Q: What does r2SCAN+rVV10 give for monoclinic Y4MnSe7 (Cm)?
A: The electron effective mass along [010] is 0.32 m_0, the electron effective mass along a direction 6° from [100] is 0.69 m_0 and the electron effective mass in a direction tilted 6 degrees from the perpendicular to the ab plane is 2.4 m_0.